Calculated properties

Formula & Symmetry & Case & Functional & Remark & Result \\
\hline
Co5 Ir1 Sc6 & C2/m & - & PBEsol+DMFT & - & largest screened d-shell local moment in the paramagnetic phase 0.228 μ_B; instantaneous d-shell moment (maximum over sites) 1.419 μ_B \\
C2 Sc2 V1 (010) surface & C2/c & 14.5 Å film & hybrid DFT (HSE06) & - & computed bandgap energy 0.00 eV \\
Ag1 Au2 Mg2 Sc2 Zn1 & P-4m2 & neutral vacant gold site (site 2 of 2), 32-atom cell, from the pure elements & DFT (r2SCAN) & - & ΔEf 2.34 eV \\
Cu3AgCd2Ge2Se4Te4 & P1 & - & DFT (LDA) & doubtful: it includes the strain energy of another functional's geometry & mixing enthalpy with respect to C2 Ag2CdGeSe2Te2 and C2 Cu2CdGeSe2Te2 2.002 meV/atom \\
Fe2 Hf3 In1 (101) surface & P4/mmm & 11.7 Å film & DFT-PBEsol & - & density of states within about 0.2 eV of the Fermi energy 0.882 states/eV per atom \\
Nb1 Se4 Zr1 & P2/m & 2D sheet, 2 layers & rVV10 & - & density of states within about 0.2 eV of the Fermi energy 0.487 states/eV per atom \\
Ca2AlSi & Amm2 & - & SG4 & doubtful: it includes the strain energy of another functional's geometry & formation energy per atom -0.40 eV/atom \\
Pd6 Sb1 V1 & P4/mmm & neutral interstitial carbon, 32-atom cell, from the pure elements & DFT-PBEsol & - & ΔEf 2.18 eV \\